First-principles data

Crystal; System; Functional; Remark; Energy relative to 0.875 perovskite CaTiO3 + 0.125 perovskite CaHfO3 [meV per formula unit]
perovskite cell of 8 CaTiO3 units with 1 of its titanium atoms replaced by hafnium; at zero stress; r2SCAN+rVV10; not checked against measurements; 36.2